First-principles data

optB88-vdW//rev-vdW-DF2 gives the conversion of adsorbed N2H4 to adsorbed NH2NH plus adsorbed hydrogen on Ru(0001) covered beforehand by 1.3 hfac per nm² (1.59 nm² cell, hfac: hexafluoroacetylacetonate) (remark: not checked against measurements) a reaction energy (each species adsorbed separately) of -0.35 eV.
G0W0@ωB97X-D3(BJ)//ωB97X-D3(BJ) gives gaseous Rh(iPr-amd)(CO)2 (name: dicarbonyl(N,N'-diisopropylacetamidinato)rhodium) (remark: not checked against measurements) a binding energy of occupied level 25 (counted from the highest, with levels of like energy grouped) of 20.2 eV, a binding energy of occupied level 26 (counted from the highest, with levels of like energy grouped) of 22.3 eV, a binding energy of occupied level 27 (counted from the highest, with levels of like energy grouped) of 23.6 eV, a binding energy of occupied level 28 (counted from the highest, with levels of like energy grouped) of 25.0 eV, a binding energy of occupied level 29 (counted from the highest, with levels of like energy grouped) of 26.8 eV and a binding energy of occupied level 30 (counted from the highest, with levels of like energy grouped) of 29.1 eV.
PBEsol on rescaled r²SCAN geometries predicts that the Ta_Mo-C_i pair in Mo (Im-3m, #229) (supercell of 108 sites, pair distance 2.22 Å, 4 shared host neighbours, C with 5 neighbouring Mo) (remark: not checked against measurements) has a binding energy (positive if they attract) of 0.141 eV.
r²SCAN with HSE06 band edges gives Re on Al's site in ScAl7N8 (Cm) (an ordered alloy, on the 2a site with 4 N neighbours at a mean 1.91 Å) (remark: spin-orbit coupling matters here, and is left out; less sure for a partly filled d or f shell; the host's gap may be too narrow) a transition level above valence band (-1/-2) of 4.71 eV and a transition level below conduction band (-1/-2) of 0.64 eV.
r²SCAN on r²SCAN+rVV10 geometries predicts that a C atom (in CH3; bonded to 3 H, and to Pt of the surface; one of 2 alike) of reacted InMe3 (split into CH3In (on Pt) and 2 × CH3 (on Pt)) on adsorbate-free Pt (111) facet (at a coverage of 0.94/nm²) (remark: other products may be lower) has a Bader charge of C (ground state) of -0.11 e, a Bader charge of C (with the core hole, counting its charge) of -1.06 e, an adsorbate's gain of Bader electrons with the core hole (which overstates the charge transfer) of 0.78 and a range of the initial-state C 1s shifts over the like atoms (highest less lowest) of 0.11 eV.
r²SCAN+rVV10 predicts that the reaction GaCl3(g) + NH2* → NH(GaCl2)* + HCl(g) (exchange with a surface group; the two bonds swap partners) at a surface Al atom on otherwise unpassivated AlN(10-10) surface (H on an adjacent N, 1.23 nm² surface cell) (remark: the reference surface relaxed to a lower form; the saddle covers only part of the step; the surface rearranged as it relaxed) has a zero-point correction to the activation barrier (from the adsorbed state) of -0.19 eV and a zero-point correction to the transition-state energy (relative to the separated reactants) of -0.15 eV.
r²SCAN+rVV10 on rev-vdW-DF2 geometries predicts that an ordered monolayer of the amine C6H7N (R-NH2 → RNH2*, R = phenyl) on Ta(110) (clean surface) (surface density 5.21 molecules per nm², 2 in each cell) (remark: not checked against measurements) has a work function of the uncoated surface of 5.02 eV.
r²SCAN gives an O atom (bonded to 3 In; 2.65 Å from the defect) at an O vacancy holding two H (charge 0; as two H on metals; the missing O was bonded to 3 In and 1 Ga; nearest metals In at 2.1 Å, Ga at 2.2 Å, In at 2.3 Å, In at 2.4 Å and In at 3.3 Å) in non-crystalline In-Ga oxide of metal composition In:Ga = 3:1 (remark: not checked against measurements; a learned potential made the glass; with the core hole its sign may differ) an initial-state O 1s binding-energy shift (relative to its element's mean in the defect-free film) of -0.51 eV and an initial-state O 1s binding-energy shift (relative to the same atom without the defect) of -0.19 eV.